## zinc-blende GaAs (space group F-43m), Mg on Ga's site next to a vacancy of As, charge +1, spin 1/2, about C3v symmetry, nucleus: As with 4 Ga at 2.45 to 2.46 Å, 6.03 Å from the atom with the most spin, mean of 6 alike
DD-PBE0 on HSE06 geometries results
remark: this charge is never the stable one; not fully relaxed; the isotropic part lacks core polarization
⁷⁵As isotropic hyperfine coupling constant a_iso: 15.9 MHz
b(⁷⁵As) (anisotropic hf term, A∥ = a + 2b): 1.34 MHz

## V_O near the a-HfO2/1L-WSe2 interface, 5.2 Å deep in the a-HfO2 layer measured from interface 1, bonded to 4 Hf
HSE06+D3(BJ) results
remark: one site in one model; a metastable level; a nearby site is lower; a lower state of another sort isn't counted; a lower structure may be missing; this method missed its lab check
ε(+2/+1) − E_VBM (monolayer WSe2): 1.33 eV
E_C − ε(+2/+1) for monolayer WSe2: 0.42 eV
(+2/+1) charge transition level above the a-HfO2 VBM: 3.67 eV
(+2/+1) charge transition level below the CBM of amorphous HfO2: 1.88 eV

## (0001)-oriented wurtzite Al0.67Sc0.33N between shorted (110)-oriented molybdenum electrodes, 8 cation planes thick, ordered alloy with zigzag chains of the rarer cation, bcc Mo strained to fit the film, abrupt single-domain model, with Ru in place of the metal of the electrode's first plane at its top interface, polarized toward the top interface, at the interface that the polarization points toward
r2SCAN+rVV10 results
remark: not checked against measurements; an electrode reconstructed
areal density of Sc(film)–Ru(electrode) contacts: 21.7 per nm²
length of the shortest contact between scandium in the film and ruthenium in the electrode: 2.52 Å
avg. contact length, film Sc to electrode Ru: 3.44 Å
areal density of Al(film)–Ru(electrode) contacts: 21.7 per nm²
length of the shortest contact between aluminum in the film and ruthenium in the electrode: 2.65 Å
avg. contact length, film Al to electrode Ru: 2.77 Å

## N on O's site near the interface of amorphous Al2O3 on amorphous InGa3Zn2O8, 1.1 Å into the amorphous InGa3Zn2O8 from interface 1, at a site bonded to 2 Ga + 1 In
HISS results
remark: one site in one model; includes a wider rearrangement of the stack; not converged with the cell's size; the same calculation in HSE06 missed its lab check
effective correlation energy U (negative for negative-U behavior), charge state +2: 0.52 eV
effective correlation energy U (negative for negative-U behavior), charge state +1: -0.28 eV
effective correlation energy U (negative for negative-U behavior), charge state 0: -0.47 eV

## NiAl (space group Pm-3m), Sc migration by the vacancy mechanism, on Ni's site, paired with a vacancy of Ni, rich limits set by the pure elements or spontaneous vacancies, ignoring other compounds
PBEsol on r2SCAN geometries results
remark: the same calculation in r2SCAN missed its lab check; an upper bound; diffusion in real samples may be far faster
diffusion activation energy at the equilibrium vacancy concentration under Ni-rich conditions: 3.62 eV
diffusion activation energy at the equilibrium vacancy concentration under Al-rich conditions: 2.50 eV

## beta-Ga2O3 (space group C2/m), Hf on Ga's site next to a vacancy of Ga, on the Ga site with 4 O neighbours at a mean 1.84 Å and the Ga site with 4 O neighbours at a mean 1.84 Å, net spin 2 μB at charge +2 and 1 μB at charge +1
DD-r2SCAN + one-dimensional multiphonon theory with HSE06 coupling results
remark: one charge is never the lowest (negative U); the pair isn't bound at some charges; the carrier changes its orbital on the way; one vibration describes it poorly; the host also self-traps holes; from an extrapolated curve; other routes probably dominate; the repulsion is overstated; such values missed their lab check badly, and real capture can be far faster
hole capture cross section by direct multiphonon emission at 300 K for the defect in charge state +1: 9.3e-21 cm²

## ZrC (space group #225), Ni_{i} center
r2SCAN results
remark: not checked against measurements
solution energy of Ni relative to bulk Ni: 4.32 eV

## conversion of surface-bound Al(CH3)3I and MoO2I into surface-bound Al(CH3)2I and MoO2(CH3)I on Mo(111)
harmonic transition-state theory on RPBE//rev-vdW-DF2 results
remark: the path may rise further; only an estimate, as no saddle converged
log10 of the reverse rate constant in s⁻¹ at 300 °C, per site at unit coverages: -6.7

## Al3Sc (space group #221), free-standing 0.71 nm thick (111) film, 3 atomic layers thick, top surface covered by an ordered oxygen overlayer at 3.5 atoms nm⁻², T = 300 K, current ∥ [10-1]
RPBE on rescaled r2SCAN geometries results
remark: not checked against measurements; for the clean film: very sensitive to the Fermi level
ballistic conductance normalized to the clean-film value in the same crystallographic direction: 1.19

## a shorted capacitor of polar (Pca21) ZrO2 (001) between RhAl(110) electrodes, 8 cation planes thick, CsCl-type RhAl strained to fit the film, abrupt single-domain model, polarization counted from cubic fluorite, polarized from bottom to top, with one O moved from the film's outermost layer into the electrode at the bottom interface, one per 80 Å², neutral cell, planes counted from the interface that the polarization points away from
r2SCAN+rVV10 results
remark: not checked against measurements; the moved atom left the layer that it was put in
out-of-plane polar cation–anion displacement in cation layer 2: 0.32 Å
out-of-plane polar cation–anion displacement in cation layer 3: 0.33 Å
out-of-plane polar cation–anion displacement in cation layer 4: 0.33 Å
out-of-plane polar cation–anion displacement in cation layer 5: 0.33 Å
out-of-plane polar cation–anion displacement in cation layer 6: 0.34 Å
out-of-plane polar cation–anion displacement in cation layer 7: 0.35 Å

## (0001) surface of β-Si3N4 bearing 6.0 NH2 and 6.0 NH per square nanometer, band of the N-H stretch of hydrogen-bonded NH2 bonded to Hf and Si (one mode per cell) at the reacting site before the step N-HfCl3* + N2H4 → N-HfCl2(NHNH2)* + HCl (earlier: HfCl4 binds at N-H and loses Cl as HCl), supercell cross-section 1.5 nm²
PBEsol results
average interatomic distance in the bonds that stretch: 1.041 Å

## atomic C coadsorbed with a pre-existing Si adlayer (14.5 atoms nm⁻²) on Si-terminated tetragonal WSi2(112), cell cross-section 1.24 nm^2
optB88-vdW//rev-vdW-DF2 results
remark: the same calculation in rev-vdW-DF2 missed its lab check on clean surfaces; the surface itself rearranges; the search may have missed a lower arrangement of the layer
adsorption energy relative to that on the clean surface (positive = destabilized): -1.31 eV

## O vacancy near the SiO2/Si0.75Ge0.25(001) interface, with Si0.75Ge0.25 strained to Si, 5.7 Å into the amorphous SiO2 from interface 1, total charge 0, reaction: Si-Si + NH3 → Si-NH2 + H-Si
RPBE + transition-state theory with a kT/h prefactor results
remark: one path at one site in one model; an end point may not be fully relaxed; may include a change elsewhere in the stack; not checked against measurements
lg(k_f/s⁻¹), ZPE-corrected, at 125 °C: -10.2
lg(k_f/s⁻¹), ZPE-corrected, at 400 °C: -0.5
log10(k_rev/s⁻¹) with zero-point energy correction at 125 °C: -14.1
log10(k_rev/s⁻¹) with zero-point energy correction at 400 °C: -2.8

## amorphous InZnO_x (In/Zn = 2/1), O atom (bonded to 4 In; 3.48 Å from the defect) at an O vacancy (charge 0; the missing O was bonded to 3 In and 1 Zn; nearest metals In at 1.6 Å, Zn at 1.8 Å, In at 2.0 Å, In at 2.9 Å and In at 3.7 Å)
HSE06 on r2SCAN geometries results
remark: such values missed their lab check; a learned potential made the glass; includes a lasting rearrangement of the glass
¹⁷O NMR quadrupolar coupling parameter C_Q: 3.54 MHz

## intergranular diffusion of C along the Σ5 (310)[001] symmetrical tilt boundary in fcc Cu
r2SCAN results
remark: this method missed its lab check
total activation energy for diffusion along [001]: 0.76 eV
total activation energy for diffusion along [1-30]: 1.15 eV
change in diffusion activation energy from bulk to boundary (direction of lowest activation energy): -0.40 eV
activation energy of the triple product sδD_gb minus that of bulk diffusion (easiest direction): -1.36 eV

## N vacancy with added H and F near the interface of Si3N4 on the polar faces of GaN, interface 1 (Si3N4 on Ga-polar GaN(0001)), 1.4 Å into the GaN
HSE06 results
remark: one site in one model
net spin moment, q = +3: 0.00 μB

## Ti(N(CH3)2)3Cp adsorbed on Si-terminated C54-TiSi2(111) precovered with 17.6 Ti per nm², cell cross-section 1.82 nm^2
optB88-vdW//rev-vdW-DF2 results
remark: the same calculation in rev-vdW-DF2 missed its lab check on clean surfaces; it binds differently on the clean surface
adsorption energy relative to that on the clean surface (positive = destabilized): -2.20 eV

## O vacancy near the interface of HfO2/SiO2 on Si(001) (model 2), 2.0 Å into the amorphous HfO2 from interface 3, the second interface of SiO2 with HfO2, at a site bonded to 3 Hf, Fermi level at the VBM of Si, against O2 molecules
HSE06 results
remark: one site in one model; a nearby site is lower; a lower state of another sort isn't counted; not checked against measurements
E_form(q = +1): 5.81 eV

## one additional N atom incorporated in an amorphous Ru80P20 matrix, single cell, most stable site, neighbours Ru 1.94, 1.95, 1.97, 2.05, 2.17 Å
r2SCAN results
remark: a learned potential made the glass
net Bader charge of the nitrogen atom: -0.99 e
estimated partial volume per N atom: 6.8 Å³
maximum host-atom displacement (Ru atom): 0.32 Å

## reaction Ni(tmeda)Cl2* → Ni(tmeda)Cl* + Cl* on Ni/Si-terminated NiSi(111) precovered with 5.2 Cl per nm², 1.54 nm² cell, tmeda: tetramethylethylenediamine
r2SCAN+rVV10//rev-vdW-DF2 results
remark: the same calculation in rev-vdW-DF2 missed its lab check on clean surfaces' barriers; the layer rearranges into a higher form than its reference, and a lower one may exist; the search may have missed a lower arrangement of the layer; may be bound too weakly, as this method favours another spin; it binds differently on the clean surface; the top lies below the separated reactants or products
coverage-induced shift of the transition-state energy from its clean-surface value, both relative to the gas phase: 1.01 eV

## atomic N adsorbed on Ru(0001) precovered with 1.3 cod per nm², 1.59 nm² cell, cod: 1,5-cyclooctadiene
optB88-vdW//rev-vdW-DF2 results
remark: the same calculation in rev-vdW-DF2 missed its lab check on clean surfaces
E_f (vs. NH3(g), H2(g)): -0.46 eV

## a C dangling bond (backed by three Si, a C adatom over a second-layer C) near the interface of SiO2 on the polar faces of 4H-SiC, 0.5 Å into the amorphous SiO2 from interface 1, the Si face, (0001), of 4H-SiC against SiO2, total charge 0, reaction: among the atoms of C• + H2O, a step that breaks Si-C and O-H and forms C-H
r2SCAN+rVV10 results
remark: one path at one site in one model; a more direct path may be much lower; the start is hardly a minimum; not checked against measurements
E_a (forward): 0.00 eV

## gaseous InBr3(py), name: tribromo(pyridine)indium
G0W0@ωB97X-D3(BJ)//ωB97X-D3(BJ) results
remark: not checked against measurements
ionization energy of occupied level 8, counted from the highest, degenerate levels grouped: 14.4 eV
ionization energy of occupied level 9, counted from the highest, degenerate levels grouped: 15.2 eV
ionization energy of occupied level 10, counted from the highest, degenerate levels grouped: 16.1 eV
ionization energy of occupied level 11, counted from the highest, degenerate levels grouped: 17.4 eV
ionization energy of occupied level 12, counted from the highest, degenerate levels grouped: 17.6 eV
ionization energy of occupied level 13, counted from the highest, degenerate levels grouped: 19.1 eV

## gaseous Nb(SiH3)F4, name: tetrafluoro(silyl)niobium
binary-encounter-Bethe (BEB) theory on G0W0 levels//ωB97X-D3(BJ) results
remark: not checked against measurements
total electron ionization (EI) cross-section maximum: 12.9 Å²
energy of the electron-impact ionisation cross-section maximum: 92 eV